Simulation summary

[r2SCAN meta-GGA] BaPdCu5P2 (space group P4/mmm): a-axis lattice constant = 4.157 Å, c-axis lattice parameter = 8.624 Å
[r2SCAN meta-GGA] ordered AlP0.25As0.75 (space group I-42m, No. 121): a-axis lattice constant = 5.627 Å, c-axis lattice parameter = 11.25 Å
[HSE06 hybrid DFT] K2SCl6 (space group Fm-3m): a-axis lattice constant = 9.853 Å, density = 2.242 g/cm3, average nearest-neighbor distance = 2.563 Å, average distance from Cl to the nearest atom = 2.299 Å
[HSE06 hybrid DFT] K2BC3N3 (space group Fdd2, No. 43), sulfur substituting for nitrogen (4-fold site), site fraction 1/12: a-axis lattice constant = 10.98 Å, lattice parameter b = 13.59 Å, c-axis lattice parameter = 9.146 Å, average nearest-neighbor distance at the doped site = 1.618 Å, change in average atomic volume = 3.556 %
[r2SCAN meta-GGA] NbRhPtCu (space group I-4m2, No. 119), nickel substituting for platinum, site fraction 1/8: a-axis lattice constant = 3.921 Å, c-axis lattice parameter = 7.462 Å, mean distance between the dopant and its 12 nearest neighbours = 2.688 Å, change in average atomic volume = -0.928 %
[r2SCAN meta-GGA] scandium vanadate (space group Cmcm, No. 63), titanium substituting for vanadium, site fraction 1/6: a-axis lattice constant = 5.687 Å, lattice parameter b = 8.450 Å, c-axis lattice parameter = 6.528 Å, mean distance between the dopant and its 4 nearest neighbours = 1.813 Å, change in average atomic volume = 0.467 %
[HSE06 hybrid DFT] Rb2MgCl2Br2 (space group I4/mmm, No. 139): a-axis lattice constant = 5.054 Å, c-axis lattice parameter = 17.15 Å, density = 3.229 g/cm3, average nearest-neighbor distance = 2.840 Å, shortest interatomic contact = 2.527 Å
[r2SCAN meta-GGA] LiF2H (space group P6_3/mmc, No. 194): a-axis lattice constant = 2.937 Å, c-axis lattice parameter = 8.745 Å
[r2SCAN meta-GGA] TiMoN (space group P4/nmm), W substituting for Mo, 1 in 8: a-axis lattice constant = 3.061 Å, c-axis lattice parameter = 7.595 Å, average nearest-neighbor distance at the doped site = 2.096 Å, change in average atomic volume = 0.180 %
[r2SCAN meta-GGA] Ca6TaO8 (space group I4/mmm, No. 139): a-axis lattice constant = 6.706 Å, c-axis lattice parameter = 9.482 Å
[r2SCAN meta-GGA] MgZrPtAg (space group F-43m, No. 216), tantalum substituting for zirconium, site fraction 1/8: a-axis lattice constant = 6.584 Å, mean distance between the dopant and its 8 nearest neighbours = 2.756 Å, change in average atomic volume = -0.759 %
[HSE06 hybrid DFT] Cd5HgSe3Te3 (space group P3m1, No. 156): a-axis lattice constant = 4.496 Å, c-axis lattice parameter = 22.05 Å
[r2SCAN meta-GGA] ZrTi4NbN6 (space group P2/m, No. 10): a-axis lattice constant = 4.342 Å, lattice parameter b = 4.343 Å, c-axis lattice parameter = 6.867 Å
[DFT (PBEsol)] U3As4 (space group I-43d, No. 220), lead substituting for arsenic, site fraction 1/16: a-axis lattice constant = 8.410 Å, mean distance between the dopant and its 9 nearest neighbours = 3.071 Å, change in average atomic volume = 1.577 %
[r2SCAN meta-GGA] CrIr2Rh (space group I4/mmm, No. 139): a-axis lattice constant = 3.799 Å, c-axis lattice parameter = 7.572 Å
[r2SCAN meta-GGA] CuPtBiS3 (space group P2_12_12_1, No. 19), chlorine substituting for sulfur (next to 1 Cu and 2 Pt), site fraction 1/24: a-axis lattice constant = 4.966 Å, lattice parameter b = 7.770 Å, c-axis lattice parameter = 12.61 Å, mean distance between the dopant and its 3 nearest neighbours = 2.463 Å, change in average atomic volume = 0.256 %